Task: estimate the r2SCAN+rVV10 result for the reaction Mo(MeCp)(CO)2(NO) → O* + C8H7MoNO2* (Mo(MeCp)(CO)2(NO) = dicarbonyl(methylcyclopentadienyl)(nitrosyl)molybdenum) on clean (001) surface of C54-type TiSi2 (1.57 nm² surface unit cell) (remark: other bonds change too; the slab has a lower form).
Answer: N–O separation at the saddle point for the bond that breaks 1.73 Å, TS imaginary frequency (lower bound) 420 cm-1 and ΔE_ZPE of the transition state with respect to the isolated reactants -0.05 eV